Calculations on a Ga atom (neighbours O at 1.76, 1.83, 1.86 and 1.90 Å; nearest metal Ga at 2.71 Å; 3.0 Å from the defect) at an O vacancy (charge +2; the missing O was bonded to 3 Ga; nearest metals Ga at 2.1 Å, Ga at 2.4 Å, Ga at 3.0 Å, Ga at 3.2 Å and Ga at 3.5 Å) in glassy Ga2O3 with DFT (r2SCAN) (remark: not checked against measurements; a learned potential made the glass; the structure isn't a minimum in HSE06; includes a lasting rearrangement of the glass; without the cell's charged background, about 0.2 eV higher per unit of positive charge; with the core hole its sign may differ) yield an initial-state gallium 1s core-electron binding energy minus its mean value in the film without defects of 0.36 eV and an initial-state ΔBE(Ga 1s) vs. the same atom without the defect of 0.43 eV. With DD-r2SCAN, we obtain for a Cr_Hf center in monoclinic HfO2 (net spin moment: 1 μB for charge +1, 2 μB for charge 0) (remark: the host also self-traps holes; from an extrapolated curve; such barriers missed their lab check, and real ones can be far lower) an Eb,p (classical, CC diagram, q = 0 before capture) of 0.01 eV and an activation barrier for capture of a hole at charge 0, Marcus model of 0.02 eV. With r2SCAN+rVV10, we obtain for a full inhibitor layer of butyltrihydroxysilane (bound by Si(nBu)(OH)3 + OH* → SiC4H11O3* + H2O) on amorphous Al2O3 surface with an OH density of 7.2 nm⁻² (1.11 nm² periodic slab, molecular surface concentration 3.6 nm⁻²) (remark: one patch of a glass that a learned potential made; sensitive to the site; the slab has a lower form) a highest occupied state of the slab referenced to the vacuum level of -6.99 eV and a conduction-band edge of the slab with respect to the vacuum level of -2.34 eV. With DFT (r2SCAN), we obtain for P_i diffusion in Al3Sc (Pm-3m, cubic) (highest saddle point along the three-dimensional migration path, P adjacent to 3 Al and 2 Sc) (remark: rough, from a coarse k-mesh) a relaxation volume ΔV_rel of 31.2 Å3. Calculations on cyclo[C(CHCH2)CHCHCHCH](ads) + O(ads) → cyclo[C(CHCH)CHCHCHCH](ads) + OH(ads) on Rh(111) with harmonic transition-state theory on optB88-vdW//rev-vdW-DF2 (remark: the same calculation in rev-vdW-DF2 missed its lab check on barriers) yield a log10 of the forward rate constant in site⁻¹ s⁻¹ at 200 °C and unit coverages of -2.0, a log10 of the forward rate constant in site⁻¹ s⁻¹ at 300 °C and unit coverages of 0.7, a log10 of the forward rate constant in site⁻¹ s⁻¹ at 400 °C and unit coverages of 2.5 and a log10(k_rev/s⁻¹) at 300 °C, per site at unit coverages of 3.1. Calculations on the gas-phase protolysis Al(CH3CH(CH3)O)(CH3)2 + HCl → Al(CH3CH(CH3)O)(CH3)Cl + CH4 with PW6B95-D3(BJ)//ωB97X-D3(BJ) (remark: the same calculation in ωB97M-V missed its lab check on activation energies) yield a H(TS) − H(separated reactants) at 298 K on the singlet (S = 0) surface of 3.5 kJ/mol. Calculations on GaN (wurtzite), La content 16.7% of cation sites ((0001) epitaxial film, +3% biaxial strain, alloy modeled by one Ga40La8N48 SQS, polarization reversal of 48 formula units along the lowest path found without constraints) with r2SCAN+rVV10 (remark: not checked against measurements) yield a transition-state energy for polarization switching, relative to the initial polar state of 60.0 meV per formula unit. With optB88-vdW//rev-vdW-DF2, we obtain for the reaction H2O* + Cl* → HCl* + OH* on Al-terminated Al3Ti(110) (remark: the same calculation in rev-vdW-DF2 missed its lab check; a lower minimum lies just before the saddle) an activation barrier from reactants adsorbed at infinite separation of 0.51 eV. Calculations on the gas-phase reaction Ti(NEt2)4 → Ti(NEt2)3 + NEt2 with PBE0-D3(BJ) (remark: not checked against measurements) yield a bond dissociation enthalpy, ΔH_298 of 308.4 kJ/mol and a reaction entropy ΔSr (298 K, 1 bar) of 217 J/(mol K). With DFT-PBEsol, we obtain for the (321) twin boundary in rutile TiO2 (remark: not checked against measurements; may depend on the cell's size; a lower structure may exist; the cut leaves faces that lie above the crystal's plain ones; the boundary is a wide layer) a W_sep (work of separation) of 1.59 J/m2. With scalar-relativistic LDA, we obtain for an isolated system of one neutral chromium atom and one neutral ruthenium atom (lowest state found, referenced to the free atoms) (remark: not checked against measurements) an interatomic potential at 2 Å of -4.181 eV. With transition-state theory on HSE06-D3(BJ)//r2SCAN+rVV10, we obtain for the reaction O-H* + HfCl4 → O-HfCl3* + HCl on hydroxylated monoclinic ZrO2(-111), with 4.5 bridging OH per nm² (1.33 nm² cell, gas at 10 Pa) (remark: r2SCAN+rVV10 missed its lab check on sticking probabilities; a higher saddle may lie on the way; an unconfirmed saddle; includes a rearrangement of the surface; the saddle covers only part of the step; the saddle may be that of another motion; with estimated vibrations) a base-10 logarithm of the per-site net rate in s⁻¹ at 150 °C, assuming no competing reactions of -1.8, a base-10 logarithm of the per-site net rate in s⁻¹ at 250 °C, assuming no competing reactions of 1.5, a base-10 logarithm of the per-site net rate in s⁻¹ at 350 °C, assuming no competing reactions of 3.6 and a base-10 logarithm of the per-site net rate in s⁻¹ at 450 °C, assuming no competing reactions of 4.0. With hybrid DFT (HSE06), we obtain for H interstitial in amorphous In-Zn-O (In:Zn = 1:3) (153-atom model no. 7, EF = E_CBM, chemical potential from ½H2) (remark: a learned potential made the glass; not checked against measurements) a min. E_f over sites (charge state +1) of -1.45 eV, a formation energy at the most stable site in charge state -1 (hydride only at charge -1) of 0.95 eV and a formation energy E_f at the most favorable site for OH with two neighboring trapped electrons at charge -1 of 0.50 eV. Calculations on the V_N-H_i associate in h-BN (at the measured lattice, charge -1, spin 1/2, about Cs symmetry, nucleus: N with 3 B at 1.44 to 1.45 Å, 3.28 Å from the atom with the most spin, mean of 2 alike) with hybrid DFT (HSE06) yield a ¹⁴N Fermi contact hyperfine constant of 2.24 MHz, a ¹⁴N anisotropic hyperfine constant b (A∥ = a + 2b) of 0.40 MHz, an e²Qq/h (¹⁴N) of -0.17 MHz, a η_EFG of 0.04, an atomic spin population (Voronoi partitioning) of 0.011 electrons and a s-orbital spin population in the atom's PAW sphere of 0.001 electrons. With harmonic transition-state theory on rev-vdW-DF2, we obtain for Ru(CH2CHCHCH2)(CO)3* dissociation to Ru(CH2CHCHCH)(CO)3* + H* at the (0001) surface of ruthenium (remark: this method missed its lab check on barriers) a lg(k_fwd/s⁻¹) at 200 °C of 11.2, a lg(k_fwd/s⁻¹) at 300 °C of 11.6, a lg(k_fwd/s⁻¹) at 400 °C of 11.8, a log10(k_rev/s⁻¹) at 300 °C, per site at unit coverages of 7.7 and a log10 of the reaction probability per incident gas molecule at 300 °C of 0.0. With r2SCAN+rVV10//rev-vdW-DF2, we obtain for CoO (R3m) (remark: not checked against measurements; has imaginary modes; open d shells are described poorly without a U) a Gibbs energy of formation, harmonic approximation, 200 °C, O2 pressure 1 bar, from solid Co of -0.983 eV/atom, a Gibbs energy of formation, harmonic approximation, 300 °C, O2 pressure 1 bar, from solid Co of -0.946 eV/atom and a Gibbs energy of formation, harmonic approximation, 400 °C, O2 pressure 1 bar, from solid Co of -0.910 eV/atom. With ωB97M-V/C-PCM//B3LYP-D4, we obtain for the cleavage of the Ga–N bond by NH3 in water for the Ga(OH)2(H2O)-NHGa(OH)2(H2O) cluster model of GaN (with 3 extra explicit water molecules and 1 M etchant, route where the new group first attaches to the metal) (remark: this method missed its lab check; the metal has fewer neighbors than in many solids, so may react far more easily than its film; the metal may hold too few waters; ωB97M-V's barriers on metals are below measured ones; forms with a further bridge, which can be much lower, were left out) an overall free-energy barrier ΔG‡ (25 °C, largest climb from the reactants or any earlier minimum) of 54.5 kJ/mol and a lg(k/s⁻¹) per bond from Eyring theory at 25 °C and c(etchant) = 1 mol/L of 3.3. With ωB97M-V//ωB97X-D3(BJ), we obtain for gaseous Ga(CH2Ph)Cl2 (name: (benzyl)dichlorogallium) (remark: not checked against measurements) an AIE of 8.42 eV, an AEA of 1.40 eV and a VDE of the anion of 2.59 eV. With scalar-relativistic r2SCAN, we obtain for an isolated neutral Au–Au atom pair (energetically lowest electronic state obtained) a highest occupied molecular orbital energy at a separation of 0.45 Å of -3.41 eV, a highest occupied molecular orbital energy at a separation of 0.5 Å of -3.92 eV, a highest occupied molecular orbital energy at a separation of 0.6 Å of -6.00 eV, a highest occupied molecular orbital energy at a separation of 0.7 Å of -6.78 eV, a highest occupied molecular orbital energy at a separation of 0.8 Å of -6.83 eV and a highest occupied molecular orbital energy at a separation of 0.9 Å of -7.07 eV. With hybrid DFT (HSE06), we obtain for a Si_Zr center in HfZrO4 (P-1, triclinic) (ordered phase of the alloy) a minimum stable charge state of -2 e. With r2SCAN+rVV10, we obtain for CH4 on clean In0.5Ga0.5As(110) (undissociated, 0.69 molecules/nm²) (remark: the alloy is an ordered stand-in) a minimum nonbonded C(ads)···In(surf) distance of 3.17 angstrom and a maximum change in C–H bond length upon adsorption of 0.004 angstrom. Calculations on the reaction Ti(CH3)Cl3(g) + 2 [AlI3]2(g) + 13/2 H2(g) → TiAl(s) + 3 AlCl(g) + CH4(g) + 12 HI(g) with r2SCAN+rVV10//rev-vdW-DF2 (remark: this method missed its lab check, putting depositions too far uphill) yield a ΔE_elec of reaction of 18.17 eV, a ΔrG at 200 °C, pi = 1 bar for every gas of 13.10 eV, a ΔrG at 300 °C, pi = 1 bar for every gas of 12.13 eV and a ΔrG at 400 °C, pi = 1 bar for every gas of 11.19 eV. Calculations on dissociative electron capture by gaseous RhBr(CO)2 to give Rh(CO)2⁻ and atomic bromine with ωB97M-V//ωB97X-D3(BJ) (remark: not checked against measurements) yield a thermochemical threshold at 0 K of 1.28 eV. With rev-vdW-DF2, we obtain for the reaction 2 PtF6(g) + SiH2I2(g) → Pt2Si(s) + 6 F2(g) + H2(g) + I2(g) (remark: this method missed its lab check, putting depositions too far uphill) a ΔE_elec of reaction of 14.50 eV, a ΔrG at 200 °C, pi = 1 bar for every gas of 11.23 eV, a ΔrG at 300 °C, pi = 1 bar for every gas of 10.59 eV and a ΔrG at 400 °C, pi = 1 bar for every gas of 9.96 eV.